DFT results

* face-centered cubic Pt, substitutional manganese dopant: RPBE (remark: the same calculation in PBEsol missed its lab check) relaxation volume -1.4 Å³, slope of the formation energy with tensile biaxial strain in the (111) plane 15 meV/%, slope of the formation energy with tensile strain under uniaxial stress along [100] 4 meV/%
* decomposition of adsorbed CH3NCH2 to adsorbed CH3NCH and adsorbed H on the silicon-terminated (10-11) face of hexagonal MoSi2: harmonic transition-state theory on optB88-vdW//rev-vdW-DF2 (remark: the same calculation in rev-vdW-DF2 missed its lab check on barriers) log10 of the forward rate constant in s⁻¹ (200 °C) 3.1, log10 of the forward rate constant in s⁻¹ (300 °C) 4.8, log10 of the forward rate constant in s⁻¹ (400 °C) 6.1, log10 of the backward rate constant in s⁻¹ (300 °C, per site at unit coverages) 2.8, log10 of the reaction probability per collision from the gas (300 °C) 0.0